Calculated properties

hafnium carbide Hf₆C₅ [#12] by SevenNet-0 (machine-learned potential) → formation enthalpy -0.94 eV atom⁻¹